HSE06 hybrid DFT gives a (10-10)-oriented hexagonal Zr3Rh2PdAl3 surface [P-62m] (slab thickness = 6.2 Å) (remark: doubtful: it includes the strain energy of another functional's geometry) a surface energy γ of 2.19 J m-2.
HSE06 hybrid DFT predicts that tetragonal BaMgPH [P4/nmm] has an average volume per atom of 22.0 Å3/atom.
optB88-vdW gives a (1 1 0)-oriented tetragonal Pb3Sn2SeTe4 surface [I4/mmm] (slab thickness = 9.5 Å) a surface energy γ of 0.35 J m-2.
rVV10 gives monoclinic TlNbOBr4 [C2] a calculated lowest direct bandgap of 1.291 eV.
r²SCAN+SOC gives Pd incorporated on the Ru sublattice (PdRu) in tetragonal YRuSi [P4/nmm] (1-in-8 replacement) an electronic density of states near the Fermi level (within about 0.4 eV) of 0.556 states/eV per atom.
LDA (VWN) gives a (0 0 1)-oriented orthorhombic V2Pt surface [Fmmm] (slab thickness = 11.7 Å) (remark: doubtful: it includes the strain energy of another functional's geometry) a surface energy γ of 3.62 J m-2.
r2SCAN meta-GGA gives a (11-20)-oriented trigonal Ir2RhCo3 surface [P3m1] (slab thickness = 6.6 Å) a magnetization M of 1.15 Bohr magnetons per atom.
r2SCAN meta-GGA gives Zn incorporated on the Fe sublattice (ZnFe) in hexagonal Nb2Fe3Co [P63/mmc] (1-in-18 replacement) a substitution energy E_sub of 0.04 eV.